Cl6CoLiRb2 in P-3m1, (11-20) surface, 13.7 Å film by vdW-DF3-opt2 → IP 5.96 eV
BaPbF6 in R-3, (11-20) surface, 7.4 Å film by HSE06 → IP 10.98 eV
AlGeTe3, neutral V_Te center in a sheet, 40-atom cell by r2SCAN+D3(BJ) (remark: doubtful) → IP 5.56 eV
aragonite (CCaO3), (001) surface, 15.9 Å film by PBEsol → IP 5.07 eV